Computed values

## H2O adsorbed on Mo(110) precovered with 8.9 Cl per nm², 1.12 nm² cell
RPBE//rev-vdW-DF2 results
remark: the same calculation in rev-vdW-DF2 missed its lab check on clean surfaces
E_ads (negative if bound): 0.08 eV